Simulation summary

With DFT (r2SCAN), we obtain for an O atom (bonded to 1 In and 3 Zn; 3.84 Å from the defect) at interstitial H (charge -1; as a hydroxyl; nearest metals Zn at 2.4 Å, In at 2.5 Å, Zn at 2.6 Å, In at 2.7 Å and Zn at 2.7 Å) in amorphous oxide of In and Zn in the atomic ratio 1:2 (remark: such values missed their lab check; a learned potential made the glass; it may ionize in a larger cell; metals trap two of the electrons, and in HSE06 such forms are almost never as stable as charge +1) a quadrupole coupling C_Q of ¹⁷O of -1.42 MHz and a field-gradient asymmetry η of 0.34. Calculations on an O atom (bonded to 2 Ga and 1 Zn; 2.45 Å from the defect) at an O vacancy with one H 2.2 Å away (charge -1; as H on metal; the missing O was bonded to 2 Ga and 1 Zn; the metals nearest to the vacant site are Ga at 1.2 Å, Zn at 1.9 Å, Ga at 2.4 Å, Ga at 2.7 Å and Zn at 3.1 Å) in amorphous Ga-Zn oxide (Ga:Zn = 2:1) with LAK on r2SCAN geometries (remark: such values missed their lab check; a learned potential made the glass; metals trap two of the electrons) yield a quadrupole coupling C_Q of ¹⁷O of 3.80 MHz. With DFT (r2SCAN), we obtain for an O atom (bonded to 1 In and 2 Ga; 3.09 Å from the defect) at interstitial H (charge -1; as a hydroxyl; nearest metals Ga at 2.4 Å, Ga at 2.5 Å, Ga at 2.8 Å, In at 2.9 Å and In at 3.2 Å) in amorphous In-Ga oxide (In:Ga = 1:2) (remark: such values missed their lab check; a learned potential made the glass; metals trap two of the electrons, and in HSE06 such forms are almost never as stable as charge +1; includes a lasting rearrangement of the glass) a quadrupole coupling C_Q of ¹⁷O of 5.24 MHz and a field-gradient asymmetry η of 0.60. Calculations on an O atom (bonded to 2 In and 1 Ga; 3.22 Å from the defect) at an O vacancy (charge 0; the missing O was bonded to 1 In and 3 Zn; nearest metals Zn at 1.5 Å, Zn at 1.6 Å, Zn at 1.6 Å, In at 2.4 Å and Zn at 3.6 Å) in amorphous multicomponent oxide with In, Ga and Zn cations in a mole ratio of 1:1:4 with HSE06 on r2SCAN geometries (remark: such values missed their lab check; a learned potential made the glass) yield a quadrupole coupling C_Q of ¹⁷O of 4.13 MHz. Calculations on an O atom (bonded to 4 Zn; 2.14 Å from the defect) at interstitial H (charge -1; as H on metal; nearest metals Zn at 1.5 Å, Zn at 1.8 Å, Zn at 2.1 Å, Zn at 2.7 Å and Zn at 3.1 Å) in amorphous oxide of In and Zn in the atomic ratio 1:3 with HSE06 on r2SCAN geometries (remark: such values missed their lab check; a learned potential made the glass; usually not the lowest form at this charge) yield a quadrupole coupling C_Q of ¹⁷O of -1.89 MHz. With DFT (r2SCAN), we obtain for an O atom (neighbours Zn at 1.87 Å (which has 4 O), Ga at 1.87 Å (3 O), Zn at 1.91 Å (4 O); 2.42 Å from the defect) at an O vacancy (charge 0; the missing O was bonded to 1 Ga and 3 Zn; nearest metals Ga at 1.5 Å, Zn at 1.6 Å, Zn at 2.7 Å, Zn at 2.8 Å and Zn at 3.1 Å) in amorphous oxide of Ga and Zn in the atomic ratio 1:5 (remark: such values missed their lab check; a learned potential made the glass) a quadrupole coupling C_Q of ¹⁷O of 4.39 MHz and a field-gradient asymmetry η of 0.42. Calculations on an O atom (bonded to 2 In, 1 Ga and 1 Zn at 1.89 to 2.24 Å) in amorphous In-Ga-Zn oxide (In:Ga:Zn = 2:3:1) (defect-free, quenched sample 4) with LAK on r2SCAN geometries (remark: such values missed their lab check; a learned potential made the glass) yield a quadrupole coupling C_Q of ¹⁷O of 2.79 MHz. Calculations on an O atom (bonded to 1 Ga and 3 Zn; 2.52 Å from the defect) at interstitial H (charge -1; as H on metal; nearest metals Zn at 1.7 Å, In at 1.8 Å, Zn at 2.7 Å, Zn at 2.8 Å and Zn at 3.0 Å) in amorphous multicomponent oxide with In, Ga and Zn cations in a mole ratio of 2:1:3 with DFT (r2SCAN) (remark: such values missed their lab check; a learned potential made the glass; usually not the lowest form at this charge; includes a lasting rearrangement of the glass; the sign means little, as η is near 1) yield a quadrupole coupling C_Q of ¹⁷O of 1.98 MHz and a field-gradient asymmetry η of 0.90. With HSE06 on r2SCAN geometries, we obtain for an O atom (bonded to 1 In and 2 Ga; 3.84 Å from the defect) at an O vacancy (charge 0; the missing O was bonded to 3 Ga; nearest metals Ga at 1.5 Å, Ga at 1.7 Å, Ga at 1.9 Å, Ga at 3.6 Å and Ga at 3.6 Å) in amorphous In-Ga oxide (In:Ga = 1:5) (remark: such values missed their lab check; a learned potential made the glass) a quadrupole coupling C_Q of ¹⁷O of 5.13 MHz. With DFT (r2SCAN), we obtain for an O atom (bonded to 1 Ga and 3 Zn; 3.06 Å from the defect) at an O vacancy holding one H (charge -1; as H on metal; the missing O was bonded to 1 Ga and 2 Zn; nearest metals Zn at 1.3 Å, Zn at 2.0 Å, Ga at 2.7 Å, Ga at 3.2 Å and Ga at 3.4 Å) in amorphous Ga-Zn oxide (Ga:Zn = 1:2) (remark: such values missed their lab check; a learned potential made the glass; metals trap two of the electrons, and in HSE06 such forms are almost never as stable as charge +1; the sign means little, as η is near 1) a quadrupole coupling C_Q of ¹⁷O of 1.15 MHz and a field-gradient asymmetry η of 0.94. With DFT (r2SCAN), we obtain for an O atom (bonded to 3 Ga; 3.84 Å from the defect) at interstitial H (charge -1; as a hydroxyl; nearest metals Ga at 2.4 Å, Ga at 2.5 Å, Ga at 2.7 Å, Ga at 3.3 Å and Ga at 3.3 Å) in Ga$_2$O$_3$ with an amorphous structure (remark: such values missed their lab check; a learned potential made the glass; metals trap two of the electrons; includes a lasting rearrangement of the glass) a quadrupole coupling C_Q of ¹⁷O of 6.74 MHz and a field-gradient asymmetry η of 0.32. Calculations on an O atom (bonded to 3 In and 1 Zn; 3.41 Å from the defect) at interstitial H (charge +1; as a hydroxyl; nearest metals Zn at 2.5 Å, Zn at 2.5 Å, Ga at 2.5 Å, In at 2.7 Å and In at 3.2 Å) in amorphous multicomponent oxide with In, Ga and Zn cations in a mole ratio of 2:1:2 with DFT (r2SCAN) (remark: such values missed their lab check; a learned potential made the glass) yield a quadrupole coupling C_Q of ¹⁷O of 2.42 MHz and a field-gradient asymmetry η of 0.33. Calculations on an O atom (bonded to 2 In, 1 Ga and 1 Zn; 3.10 Å from the defect) at interstitial H (charge -1; as a hydroxyl; nearest metals Ga at 2.3 Å, Ga at 2.5 Å, Ga at 2.5 Å, Ga at 2.9 Å and In at 3.3 Å) in amorphous multicomponent oxide with In, Ga and Zn cations in a mole ratio of 1:4:1 with DFT (r2SCAN) (remark: such values missed their lab check; a learned potential made the glass; metals trap two of the electrons, and in HSE06 such forms are almost never as stable as charge +1; includes a lasting rearrangement of the glass) yield a quadrupole coupling C_Q of ¹⁷O of -3.11 MHz and a field-gradient asymmetry η of 0.42. Calculations on an O atom (bonded to 2 In and 2 Zn at 2.01 to 2.13 Å) in amorphous oxide of In and Zn in the atomic ratio 2:1 (pristine, quenched model 6) with LAK on r2SCAN geometries (remark: such values missed their lab check; a learned potential made the glass) yield a quadrupole coupling C_Q of ¹⁷O of -2.07 MHz. With LAK on r2SCAN geometries, we obtain for an O atom (bonded to 4 In; 2.62 Å from the defect) at an O vacancy holding one H (charge +1; as H on metal; the missing O was bonded to 4 In; nearest metals In at 2.2 Å, In at 2.2 Å, In at 2.4 Å, In at 2.6 Å and In at 3.6 Å) in amorphous oxide of In and Ga in the atomic ratio 2:1 (remark: such values missed their lab check; a learned potential made the glass) a quadrupole coupling C_Q of ¹⁷O of -1.19 MHz. With LAK on r2SCAN geometries, we obtain for an O atom (bonded to 4 In; 3.58 Å from the defect) at interstitial H (charge +1; as a hydroxyl; nearest metals In at 2.6 Å, In at 2.7 Å, In at 2.8 Å, In at 2.9 Å and In at 3.0 Å) in amorphous oxide of In and Zn in the atomic ratio 5:1 (remark: such values missed their lab check; a learned potential made the glass) a quadrupole coupling C_Q of ¹⁷O of 1.59 MHz. With DFT (r2SCAN), we obtain for an O atom (of a hydroxyl; neighbours Zn at 1.94 Å (which has 5 O), In at 2.19 Å (4 O), Ga at 2.32 Å (5 O); H at 0.988 Å; 0.99 Å from the defect) at interstitial H (charge -1; as a hydroxyl; nearest metals Zn at 2.4 Å, Zn at 2.4 Å, Ga at 2.6 Å, In at 2.7 Å and Ga at 3.0 Å) in amorphous multicomponent oxide with In, Ga and Zn cations in a mole ratio of 1:3:6 (remark: such values missed their lab check; a learned potential made the glass; metals trap two of the electrons, and in HSE06 such forms are almost never as stable as charge +1; includes a lasting rearrangement of the glass) a quadrupole coupling C_Q of ¹⁷O of -4.98 MHz and a field-gradient asymmetry η of 0.16. Calculations on an O atom (bonded to 3 Ga; 2.59 Å from the defect) at an O vacancy holding two H (charge 0; as two H on metals; the missing O was bonded to 2 Ga and 1 Zn; nearest metals Ga at 1.7 Å, Ga at 1.9 Å, Zn at 2.0 Å, Ga at 3.0 Å and Ga at 3.2 Å) in amorphous Ga-Zn oxide (Ga:Zn = 5:1) with HSE06 on r2SCAN geometries (remark: such values missed their lab check; a learned potential made the glass) yield a quadrupole coupling C_Q of ¹⁷O of 6.52 MHz. Calculations on an O atom (bonded to 2 In, 1 Ga and 1 Zn at 1.92 to 2.30 Å) in amorphous multicomponent oxide with In, Ga and Zn cations in a mole ratio of 1:2:1 (pristine, quenched model 7) with r2SCAN with semicore states (remark: such values missed their lab check; a learned potential made the glass) yield a quadrupole coupling C_Q of ¹⁷O of 3.54 MHz. Calculations on an O atom (bonded to 3 In and 1 Ga; 3.97 Å from the defect) at interstitial H (charge -1; as H on metal; nearest metals In at 1.8 Å, In at 2.1 Å, In at 3.1 Å, Ga at 3.3 Å and Ga at 3.3 Å) in amorphous oxide of In and Ga in the atomic ratio 1:1 with LAK on r2SCAN geometries (remark: such values missed their lab check; a learned potential made the glass; usually not the lowest form at this charge; includes a lasting rearrangement of the glass) yield a quadrupole coupling C_Q of ¹⁷O of 2.42 MHz. With HSE06 on r2SCAN geometries, we obtain for an O atom (bonded to 1 In and 3 Zn; 3.01 Å from the defect) at an O vacancy holding one H (charge -1; as H on metal; the missing O was bonded to 2 In and 1 Ga; nearest metals Ga at 1.6 Å, In at 1.7 Å, In at 2.4 Å, Zn at 3.3 Å and Zn at 3.7 Å) in amorphous In-Ga-Zn oxide (In:Ga:Zn = 5:1:6) (remark: such values missed their lab check; a learned potential made the glass; it may ionize in a larger cell; metals trap two of the electrons, and in HSE06 such forms are almost never as stable as charge +1) a quadrupole coupling C_Q of ¹⁷O of 2.91 MHz. Calculations on an O atom (bonded to 3 In; 2.47 Å from the defect) at an O vacancy (charge +2; the missing O was bonded to 3 In and 1 Ga; nearest metals Ga at 2.3 Å, In at 2.6 Å, In at 2.6 Å, In at 2.6 Å and Zn at 2.7 Å) in amorphous In-Ga-Zn oxide (In:Ga:Zn = 4:1:1) with LAK on r2SCAN geometries (remark: such values missed their lab check; a learned potential made the glass) yield a quadrupole coupling C_Q of ¹⁷O of 4.63 MHz. Calculations on an O atom (of a hydroxyl; neighbours Zn at 1.93 Å (which has 4 O), Zn at 1.94 Å (4 O); H at 0.983 Å; 0.98 Å from the defect) at interstitial H (charge +1; as a hydroxyl; nearest metals Zn at 2.4 Å, Ga at 2.5 Å, Zn at 2.5 Å, In at 2.9 Å and In at 3.1 Å) in amorphous multicomponent oxide with In, Ga and Zn cations in a mole ratio of 3:2:1 with LAK on r2SCAN geometries (remark: such values missed their lab check; a learned potential made the glass) yield a quadrupole coupling C_Q of ¹⁷O of 6.45 MHz and a field-gradient asymmetry η of 0.58. With HSE06 on r2SCAN geometries, we obtain for an O atom (bonded to 3 In; 2.95 Å from the defect) at an O vacancy with one H 2.5 Å away (charge -1; as H on metal; the missing O was bonded to 4 In; the metals nearest to the vacant site are In at 1.9 Å, In at 2.0 Å, In at 2.5 Å, In at 2.7 Å and Ga at 3.6 Å) in low-density a-InGaZnO$_4$ (ρ = 5.53 g/cm³) (remark: such values missed their lab check; a learned potential made the glass; metals trap two of the electrons, and in HSE06 such forms are almost never as stable as charge +1; includes a lasting rearrangement of the glass) a quadrupole coupling C_Q of ¹⁷O of 3.70 MHz. With LAK on r2SCAN geometries, we obtain for an O atom (bonded to 3 In and 1 Zn; 3.68 Å from the defect) at interstitial H (charge -1; as a hydroxyl; nearest metals Zn at 2.4 Å, Zn at 2.5 Å, Zn at 2.8 Å, Zn at 2.8 Å and Zn at 2.8 Å) in amorphous oxide of In and Zn in the atomic ratio 1:1 (remark: such values missed their lab check; a learned potential made the glass; it may ionize in a larger cell; metals trap two of the electrons, and in HSE06 such forms are almost never as stable as charge +1) a quadrupole coupling C_Q of ¹⁷O of -2.12 MHz. Calculations on an O atom (bonded to 2 In and 1 Ga; 3.50 Å from the defect) at an O vacancy with one H 3.6 Å away (charge -1; as H on metal; the missing O was bonded to 3 In and 1 Ga; the metals nearest to the vacant site are Ga at 1.3 Å, In at 1.7 Å, In at 2.6 Å, In at 2.6 Å and In at 3.7 Å) in amorphous oxide of In and Ga in the atomic ratio 3:1 with LAK on r2SCAN geometries (remark: such values missed their lab check; a learned potential made the glass; metals trap two of the electrons, and in HSE06 such forms are almost never as stable as charge +1) yield a quadrupole coupling C_Q of ¹⁷O of 5.19 MHz. With r2SCAN with semicore states, we obtain for an O atom (bonded to 2 In and 2 Zn at 1.89 to 2.19 Å) in amorphous In-Ga-Zn oxide (In:Ga:Zn = 3:1:1) (defect-free, quenched sample 7) (remark: such values missed their lab check; a learned potential made the glass) a quadrupole coupling C_Q of ¹⁷O of -1.56 MHz. With LAK on r2SCAN geometries, we obtain for an O atom (bonded to 2 In and 2 Zn; 3.33 Å from the defect) at an O vacancy (charge +2; the missing O was bonded to 4 Zn; nearest metals Zn at 2.2 Å, Zn at 2.5 Å, Zn at 2.6 Å, Ga at 3.3 Å and Ga at 3.6 Å) in amorphous multicomponent oxide with In, Ga and Zn cations in a mole ratio of 1:1:2 (remark: such values missed their lab check; a learned potential made the glass) a quadrupole coupling C_Q of ¹⁷O of -2.25 MHz.